First-principles data

cubic V3Ga2C (space group P4132), S interstitial defect (S_i) | DFT (r2SCAN) (remark: with one C atom pushed out of its site, with the framework broken) | binding energy for single-S insertion: -3.86 eV
rhombohedral PtB (space group R-3m), S interstitial defect (S_i) | DFT (r2SCAN) (remark: with the framework broken) | binding energy for single-S insertion: -1.71 eV
trigonal PdAs2O6 (space group P-31m), S interstitial defect (S_i) | DFT (r2SCAN) (remark: for that concentration alone) | binding energy for single-S insertion: -4.16 eV
orthorhombic Zr2TiN (space group Immm), S interstitial defect (S_i) | DFT (r2SCAN) | binding energy for single-S insertion: 2.31 eV | ΔV_rel(S_i): 13.5 Å³ | net cell magnetic moment change ΔM for one added S atom: 0.00 μ_B
orthorhombic Pd4Au3 (space group Immm), S interstitial defect (S_i) | DFT (r2SCAN) | binding energy for single-S insertion: -0.74 eV | ΔV_rel(S_i): 21.3 Å³ | net cell magnetic moment change ΔM for one added S atom: 0.00 μ_B
monoclinic Zr4N5 (space group C2/m), S interstitial defect (S_i) | DFT (r2SCAN) | binding energy for single-S insertion: -1.64 eV | ΔV_rel(S_i): 8.7 Å³ | net cell magnetic moment change ΔM for one added S atom: 0.00 μ_B
pyrite-type NiP2, S interstitial defect (S_i) | DFT (r2SCAN) (remark: with one P atom pushed out of its site, with the framework broken) | binding energy for single-S insertion: -2.57 eV
triclinic AlGe (space group P-1), S interstitial defect (S_i) | DFT (r2SCAN) | binding energy for single-S insertion: 0.08 eV | ΔV_rel(S_i): 21.5 Å³ | net cell magnetic moment change ΔM for one added S atom: 0.00 μ_B
TiTaSi (space group Fddd), interstitial S | DFT (r2SCAN) | binding energy for single-S insertion: -1.52 eV | ΔV_rel(S_i): 16.2 Å³ | net cell magnetic moment change ΔM for one added S atom: 0.57 μ_B
Y4HfN5 (space group I4/m), interstitial S | DFT (r2SCAN) (remark: with one N atom pushed out of its site, with the framework broken) | binding energy for single-S insertion: -3.67 eV
Zr7O8N4 (space group P1), interstitial S | DFT (r2SCAN) (remark: with the framework broken) | binding energy for single-S insertion: -3.02 eV
Y3As2Te (space group P-3m1), interstitial S | r²SCAN+rVV10 | binding energy for single-S insertion: -0.55 eV | ΔV_rel(S_i): 28.0 Å³ | net cell magnetic moment change ΔM for one added S atom: 0.00 μ_B